Task: estimate the transition-state theory on r2SCAN+rVV10 (no better than guessing on published processes) result for the initial uptake of tricarbonyl(trimethylenemethane)ruthenium after the inhibitor 1,2,4-triazole (100 Pa; a layer with a one-molecule gap in each cell wherever it stays) on bare Ru(0001) vs. a-SiO2 (4.1 OH/nm²) (at 10 Pa precursor) (remark: this method missed its lab check on sticking probabilities; first steps on ideal surfaces, not a film's selectivity; one patch of a glass that a learned potential made; the reference surface relaxed to a lower form; the slab has a lower form; this approach missed its lab check on selectivity; uptake on Ru(0001) is rough).
Answer: log10 of the uptake rate ratio of Ru(0001) to SiO2 at 150 °C 7.6